With PBEsol, we obtain for BaPbHf$_{2}$O$_{6}$ (Pmm2) (uniaxial [001] strain of +0.8%) an elastic strain energy of 0.598 meV atom⁻¹ and a uniaxial stress σ (positive in tension) of 1.854 GPa.
Calculations on zinc-blende GeC (F-43m) (-1% biaxial strain in the (001) plane) with PBEsol yield an elastic strain energy of 2.816 meV atom⁻¹ and an average in-plane normal stress (+ tensile, − compressive) of -3.750 GPa.